Task: estimate the HSE06 (partly with r2SCAN force constants) + T-matrix and Boltzmann transport result for Ir at the Zn position (IrZn) in ZnInGaO4 [R3m, No. 160] (ordered structure, charge state +3, phonon-carrier scattering neglected, defect concentration 1×10²⁰ cm⁻³, directionally averaged) (remark: the same calculation in r2SCAN missed its lab check on dopants that give free carriers; the defect's scattering is probably a little low; the real, disordered material conducts heat much less well).
Answer: phonon thermal conductivity at room temperature with mean free paths limited to 20 nm by boundary scattering 4.34 W/m·K, phonon thermal conductivity at room temperature with mean free paths limited to 100 nm by boundary scattering 6.75 W/m·K and phonon thermal conductivity at room temperature with mean free paths limited to 1000 nm by boundary scattering 10.9 W/m·K